Computed values

crystal	space group	system	method	magnetic moment of Sc (at the transition state) [μB]	relaxation volume (at the transition state) [Å³]	shortest Sc-N distance (at the transition state) [Å]
dititanium nitride	P42/mnm, #136	Sc diffusion by exchange with a vacancy, on Ti's site, paired with a vacancy of Ti	r2SCAN	0	2.5	2.10